When the activated complex for phosphorus diffusion into the silicon-terminated (111) face of CoSi₂ (P coverage 2.0 atoms/nm², between the most stable surface site and the most stable subsurface site up to 2.58 Å deep) is calculated with rev-vdW-DF2 (remark: the saddle leads to a state with a displaced host atom), the maximum relaxation distance of any host atom is 0.79 Å and the deformation energy E_def of the host lattice is 1.82 eV.
When subsurface oxygen occupying an interstitial position in Pd(111) (15.1 O/nm² adlayer (9 per cell), weakest-bound atom placed in its most stable position at most 2.15 Å beneath the surface, all others adsorbed) is calculated with rev-vdW-DF2 (remark: a host atom moved far off its site; metastable, as a structure with a displaced host atom lies over 1 eV lower), the maximum host-atom displacement induced by all O atoms in the cell is 1.45 Å and the energy needed to deform the host lattice to accommodate all O atoms in the cell is 2.25 eV.
When B(ads) on the Cu (100) facet (B coverage 1.7 atoms/nm², lowest-energy site) is calculated with rev-vdW-DF2, the maximum relaxation distance of any host atom is 0.14 Å and the deformation energy E_def of the host lattice is 0.17 eV.
When the transition state of nitrogen in-diffusion at the Co–Si-terminated CoSi(100) surface (N coverage 5.1 nm⁻² (4 per cell), least strongly bound atom between its lowest-energy surface and subsurface (depth ≤ 2.15 Å) sites, others stay on the surface) is calculated with rev-vdW-DF2 (remark: the saddle leads to a state with a displaced host atom), the maximum host-atom displacement induced by all N atoms in the cell is 1.46 Å and the energy needed to deform the host lattice to accommodate all N atoms in the cell is 2.36 eV.
We ran rev-vdW-DF2 on subsurface interstitial F under the Si-terminated TaSi2(10-12) surface (the most weakly bound atom of an adsorbed layer of 4.9 F atoms/nm² (5 per cell), with the others left on the surface, most stable site 2.15 to 4.3 Å deep) (remark: a host atom moved far off its site) and found that its maximum host-atom displacement induced by all F atoms in the cell is 1.33 Å and its energy needed to deform the host lattice to accommodate all F atoms in the cell is 2.60 eV.
When subsurface nitrogen occupying an interstitial position in Ru(101̄1) (N: 1.5 at./nm², strongest-binding site ≤ 2.15 Å deep) is calculated with rev-vdW-DF2, the maximum relaxation distance of any host atom is 0.53 Å and the deformation energy E_def of the host lattice is 1.64 eV.
When Al/Ru-terminated RuAl(110) with P in a subsurface interstitial position (1.3 phosphorus atoms per nm², in the most stable of the sites lying 2.15 to 4.3 Å under the surface) is calculated with rev-vdW-DF2 (remark: a host atom moved far off its site; metastable, as a structure with a displaced host atom lies lower), the maximum relaxation distance of any host atom is 1.31 Å and the deformation energy E_def of the host lattice is 3.27 eV.
When C* on Si/Ti-terminated Ti₅Si₃(0001) (C coverage 2.1 atoms/nm², lowest-energy site) is calculated with rev-vdW-DF2, the maximum relaxation distance of any host atom is 0.81 Å and the deformation energy E_def of the host lattice is 0.80 eV.